First-principles data

| Crystal | Space group | Case | Functional | Remark | Result |
|---|---|---|---|---|---|
| amorphous In-Ga oxide (In:Ga = 1:5) | - | O atom (bonded to 1 In and 2 Ga; 2.83 Å from the defect) at interstitial H (charge -1; as H on metal; nearest metals Ga at 1.5 Å, Ga at 2.6 Å, Ga at 2.7 Å, In at 2.8 Å and Ga at 3.1 Å) | DFT-r2SCAN | not checked against measurements; a learned potential made the glass; usually not the lowest form at this charge; includes a lasting rearrangement of the glass; without the cell's charged background, about 0.2 eV higher per unit of positive charge; with the core hole its sign may differ | initial-state O 1s core-level binding energy shift relative to the O average in the defect-free film -0.26 eV; change in the atom's initial-state O 1s binding energy on introducing the defect 0.12 eV |
| clean, distorted cubic TaN(100) surface | - | surface N atom (bonded to 5 Ta, and to In of the adsorbate; 0.6 Å below the adsorbate-free surface's top heavy atom) beside intact adsorbed InMe3, surface concentration Γ = 0.65 nm⁻² | r²SCAN ΔSCF on r²SCAN+rVV10 geometries | its lab check passed, but had no case like this; the thin slab distorts; the surface is metastable, as it has a lower form; the slab is probably too thin, so it may be 0.4 eV off; at best metastable, as a reacted form is lower | N 1s binding energy (referenced to the Fermi level, calibrated to one measured line) 397.57 eV; nitrogen 1s core-electron binding energy shift (ΔCEBE) from the same level in the substrate -0.85 eV; initial-state contribution to the N 1s core-level shift relative to the substrate peak -0.77 eV; final-state contribution to the N 1s core-level shift relative to the substrate peak -0.08 eV |
| BiSbTe3 | P2/m, monoclinic | Ca_Sb center, atomically ordered alloy | DD-RSH-CAM | - | minimum Ca–Te interatomic distance in charge state -1 3.15 Å; displacement of Ca from the lattice site in charge state -1 0.07 Å |
| Sb on W's site in amorphous WSi2 | - | mean over sites | DFT-r2SCAN | not checked against measurements; a learned potential made the glass; sites were chosen for an easy hop of the host's atom | E_m (hop into adjacent W vacancy) 0.99 eV |
| clean GaSb(110) surface | - | etch step *SbH + HBr(g) → Br (on 1 Ga) + *SbH-H (HBr splitting its H-Br bond; once the site has reacted with 1 HBr), 1.58 nm² slab model | r²SCAN+rVV10 | charges from the smooth valence density | overall Bader (AIM) charge on the atoms of gas-phase origin at the TS geometry -0.39 e; net Bader charge on the atoms originating from the gas, with the products adsorbed -0.85 e |
| substitutional C on an O site near the amorphous Al2O3/amorphous InGaZn4O7 interface | - | 6.6 Å from interface 1 on the amorphous InGaZn4O7 side | DFT-HSE06 | one site in one model; one charge is only metastable; includes a wider rearrangement of the stack; this method missed its lab check | (+2/+1) charge transition level above the VBM of amorphous InGaZn4O7 3.76 eV |
| Zn at the Σ5 (210)[001] symmetric tilt grain boundary in bcc W | - | most stable site, one solute atom per 0.90 nm² | DFT-r2SCAN | - | distance from the Zn solute to the nearest W atom 2.50 Å; Bader charge of solute Zn -0.35 e; Zn solute Voronoi volume 14.9 Å3 |
| α-Al2O3 (0001) (hydroxylated, bridging OH: 15.3 nm⁻²) | - | N atom (in NH; bonded to H, and to O of the surface; donating an H bond to O) of reacted atomic N (turned into NH (with H from the slab, on O)), surface concentration Γ = 0.73 nm⁻² | r²SCAN+rVV10 | other products may be lower | N-H bond distance 1.03 Å; interatomic distance of the N-O bond (adsorbate to substrate) 1.35 Å; H···A contact length of the donated hydrogen bond (A = O) 2.19 Å; vertical position with respect to the top non-H surface atom prior to adsorption 1.3 Å |
| iridium | Fm-3m, cubic | (111) cleavage through a layer of substitutional Re on Ir sites, 3.91 Re atoms/nm² (1 per 4 primitive surface cells), charge-neutral supercell, cleaved between atomic layers 2.22 Å apart | r²SCAN+rVV10 on r²SCAN geometries | the same calculation in r2SCAN missed its lab check | change in relaxed cleavage energy per rhenium atom (energy of segregation from the crystal to the cleaved surface, negative means embrittlement) 0.38 eV; relative change in relaxed cleavage energy compared with the pristine crystal 4.0 % |
| Ge at the (20-21)[1-210] symmetric tilt grain boundary in hcp Ru | - | one solute atom per 0.72 nm² | DFT-r2SCAN | only its sign was checked against measurements; the host has moments that may be an artifact | Rice-Wang change in cleavage work per impurity atom (negative when embrittling), impurity at its minimum-energy site on either cleaved surface -1.43 eV; ΔW_sep per unit area with the solute on its preferred fracture surface, at the most stable site -0.32 J/m2 |
| reaction SiN(C(CH3)(NCH(CH3)2))(CH(CH3)2)* → iPr-amd* + Si* on Co/Si-terminated CoSi2(110) | - | iPr-amd: N,N'-diisopropylacetamidinate | optB88-vdW//rev-vdW-DF2 | the same calculation in rev-vdW-DF2 missed its lab check | E_TS − E_IS, with the adsorbed reactant as initial state 0.93 eV |
| cation-anion co-doped m-Hf0.5Zr0.5O2 (P21/c), Y on 3.12% of cation sites, F on 1.56% of anion sites | - | unstressed, disorder represented by a single Zr16Hf15YO63F quasirandom cell | DFT-HSE06 | not checked against measurements | smallest pseudocubic lattice constant 5.151 Å; intermediate axis length of the pseudocubic unit cell 5.192 Å; longest edge of the pseudocubic cell 5.323 Å |